Computed values

## Si(001)–SiO2 interface model 3, Si atom (bonded to 1 F at 1.58 Å and 3 O at 1.60 to 1.62 Å; bonded to the added F; 3.8 Å into the amorphous SiO2 from the interface) at an O dangling bond (backed by one Si) with F in place of the O (charge 0; 5.4 Å into the amorphous SiO2 from the interface) in a stack
PBEsol ΔSCF on HSE06 geometries results
remark: atoms' shifts narrowly missed their lab check; one small model of the interface; the frozen core made Si's shifts 12% too large in test molecules
ΔBE (Si 2p, same atom, with defect minus without): 0.63 eV
ΔE_B^initial(Si 2p) vs. the same atom without the defect: 0.52 eV
screening part of the defect-induced Si 2p core-level shift (same atom, with vs. without the defect): 0.11 eV